formula, case, theory, remark, change in the interfacial barrier E_C − E_F on ferroelectric switching (P away from minus toward the electrode) [eV]
short-circuited Pt(001)/PbTiO₃(001)/Pt(001) capacitor with a tetragonal P4mm film, "17 cation planes thick, ending in PbO, fcc Pt strained to fit the film, abrupt single-domain model, with La in place of all the outermost cations at its top interface, at the bottom electrode", RPBE on r2SCAN+rVV10 geometries, "the same calculation in r2SCAN+rVV10 missed its lab check; carriers spilled into the film in r2SCAN+rVV10, so barriers and fields reflect a pinned band edge, not the interface; a band edge is near the Fermi level in r2SCAN+rVV10, so carriers may spill into the film; includes any change in the interface's bonding", 0.17
short-circuited W(110)/Hf₀.₅Zr₀.₅O₂(001)/W(110) capacitor with a polar Pca2_1 film, "8 cation planes thick, ordered alloy, bcc W strained to fit the film, abrupt single-domain model, polarization counted from cubic fluorite, with Nb in place of all the outermost cations and 1/2 O added for each outermost cation at its top interface, at the top electrode", RPBE on r2SCAN+rVV10 geometries, the same calculation in r2SCAN+rVV10 missed its lab check; includes any change in the interface's bonding, 0.19